HSE06 hybrid DFT run on regular Si-Si bond with added 2 F near the interface of SiO2 on Si(001) (model 2), at a depth of 1.9 Å in the Si from interface 1 (remark: one site in one model; not checked against measurements) finished: binding energy (positive if bound) relative to 2 separate atoms of interstitial F 7.2 Å into the Si (Fermi level at the VBM of Si) = 3.22 eV, binding energy (positive if bound) relative to 2 separate atoms of interstitial F 7.2 Å into the Si (Fermi level at mid-gap of Si) = 4.34 eV, binding energy (positive if bound) relative to 2 separate atoms of interstitial F 7.2 Å into the Si (Fermi level at the CBM of Si) = 4.04 eV